Calculated properties

At the rVV10 level, Cd substituting for Sb (site 3 of 3) in hexagonal Sb2Te [P-3m1] (1 in 24) shows a density of states within about 0.4 eV of the Fermi level of 0.274 states/eV per atom.
According to r²SCAN, palladium-site zinc (site 2 of 5) in tetragonal Pd₁₂AuBi₃ [P4/mmm, tetragonal] (1 in 24) has a density of states within about 0.4 eV of the Fermi level of 0.507 states/eV per atom.
According to BEEF-vdW, a two-dimensional (2D) nanosheet of monoclinic VPtSe₄ [C2/m, monoclinic] (1 layer) has a largest spin moment on one atom of 1.174 μB.
According to r²SCAN, a neutral missing gold atom in orthorhombic Ni₅AuSn₂ [Ama2, orthorhombic] (48-atom cell) has a mean outward shift of the defect site's first shell of neighbours of -0.089 Å and a largest shift of a host atom of 0.237 Å.